Simulation summary

Ge1 Mg2 O8 Sn2 in C2, #5 / HSE06 (remark: doubtful) / direction-averaged hole mass m_h (harmonic mean): 2.616 m_e
Ga6 S1 Se1 Te4 in Cm, #8 / r2SCAN+D3(BJ) / direction-averaged hole mass m_h (harmonic mean): 0.490 m_e
LaCmCl6 in P-6, #174 / MS0 / direction-averaged hole mass m_h (harmonic mean): 2.498 m_e / maximum atom-resolved spin moment: 6.603 Bohr magnetons / mixing energy of CmCl3 and LaCl3 in the P63/m structure: 4.332 meV/atom
Nb3TeCl7 in P-3m1, sheet, 2 layers / LDA / direction-averaged hole mass m_h (harmonic mean): 2.391 m_e
Bi4 O4 Se3 in Amm2, #38 / SCAN+rVV10 (remark: doubtful) / direction-averaged hole mass m_h (harmonic mean): 0.439 m_e
Bi4 S2 Se3 Te1 in Cm, #8 / r2SCAN+D3(BJ) / direction-averaged hole mass m_h (harmonic mean): 0.256 m_e / mixing energy relative to Bi2Te2S and Bi2Se2S in the C2/m structure: 3.034 meV/atom
MgHg2Te3 in Cmc21 / r2SCAN+SOC / direction-averaged hole mass m_h (harmonic mean): 0.141 m_e
Ca1 Se1 Sr5 Te5 in Cm, #8 / PBEsol / direction-averaged hole mass m_h (harmonic mean): 0.334 m_e / mixing energy relative to Sr6SeTe5 and Ca6SeTe5 in the C2/m structure: 6.477 meV/atom